Computed values

## amorphous ternary oxide containing indium and zinc in a mole ratio of 1 to 3, O atom (bonded to 2 In and 2 Zn; 3.26 Å from the defect) at an O vacancy with one H 2.4 Å away (charge -1; as H on metal; the missing O was bonded to 1 In and 3 Zn; the metals nearest to the vacant site are In at 1.7 Å, Zn at 1.8 Å, Zn at 2.0 Å, Zn at 2.3 Å and In at 3.3 Å)
HSE06 on r²SCAN geometries results
remark: such values missed their lab check; a learned potential made the glass; it may ionize in a larger cell; metals trap two of the electrons, and in HSE06 such forms are almost never as stable as charge +1
quadrupole coupling C_Q of ¹⁷O: -2.44 MHz

## am-In2O3, O atom (bonded to 3 In; 2.04 Å from the defect) at an O vacancy (charge +2; the missing O was bonded to 3 In; nearest metals In at 2.2 Å, In at 2.3 Å, In at 2.4 Å, In at 3.1 Å and In at 3.2 Å)
DFT (r2SCAN) results
remark: such values missed their lab check; a learned potential made the glass; the sign means little, as η is near 1
quadrupole coupling C_Q of ¹⁷O: 4.10 MHz
field-gradient asymmetry η: 0.94

## amorphous 1:2:1 indium-gallium-zinc oxide, O atom (bonded to 1 In, 2 Ga and 1 Zn at 1.89 to 2.35 Å), quenched structure 8, no defects
HSE06 on r²SCAN geometries results
remark: such values missed their lab check; a learned potential made the glass
quadrupole coupling C_Q of ¹⁷O: 3.50 MHz

## amorphous In-Ga-Zn oxide (In:Ga:Zn = 5:1:6), O atom (of a hydroxyl; neighbours Zn at 2.11 Å (which has 5 O), In at 2.15 Å (5 O); H at 0.968 Å; 0.97 Å from the defect) at interstitial H (charge -1; as a hydroxyl; nearest metals In at 2.7 Å, Zn at 2.7 Å, Ga at 2.8 Å, Zn at 2.8 Å and Zn at 3.3 Å)
DFT (r2SCAN) results
remark: such values missed their lab check; a learned potential made the glass; it may ionize in a larger cell; metals trap two of the electrons, and in HSE06 such forms are almost never as stable as charge +1
quadrupole coupling C_Q of ¹⁷O: -6.43 MHz
field-gradient asymmetry η: 0.40

## amorphous In-Zn oxide (In:Zn = 5:1), O atom (bonded to 4 In at 2.12 to 2.24 Å), defect-free, quenched sample 6
DFT (r2SCAN) results
remark: such values missed their lab check; a learned potential made the glass
quadrupole coupling C_Q of ¹⁷O: -2.15 MHz
field-gradient asymmetry η: 0.29

## a-InGaZnO4 (cooling rate 3 K/ps), O atom (bonded to 1 In, 1 Ga and 1 Zn at 1.88 to 2.05 Å), quenched structure 6, no defects
DFT (r2SCAN) results
remark: such values missed their lab check; a learned potential made the glass
quadrupole coupling C_Q of ¹⁷O: 5.92 MHz
field-gradient asymmetry η: 0.40

## amorphous ternary oxide containing indium and zinc in a mole ratio of 2 to 1, O atom (bonded to 2 In and 2 Zn at 1.92 to 2.23 Å), quenched structure 7, no defects
HSE06 on r²SCAN geometries results
remark: such values missed their lab check; a learned potential made the glass
quadrupole coupling C_Q of ¹⁷O: 2.12 MHz

## amorphous ternary oxide containing gallium and zinc in a mole ratio of 1 to 2, O atom (bonded to 2 Ga and 2 Zn; 3.25 Å from the defect) at an O vacancy (charge +2; the missing O was bonded to 1 Ga and 3 Zn; nearest metals Ga at 1.8 Å, Zn at 2.2 Å, Zn at 2.3 Å, Zn at 2.3 Å and Zn at 3.1 Å)
DFT (r2SCAN) results
remark: such values missed their lab check; a learned potential made the glass
quadrupole coupling C_Q of ¹⁷O: -2.75 MHz
field-gradient asymmetry η: 0.34